First-principles data

HgBiYO4 (space group C2/m) by r²SCAN -> r²SCAN energy gap without spin-orbit interaction 2.32 eV
MnTlAs3S6 (space group P31c) by r²SCAN -> convex hull distance ΔE_hull 4 meV/atom, cohesion energy 3.27 eV/atom, mass density 4.14 g cm⁻³, heat of formation with spin-orbit effects included -0.382 eV/atom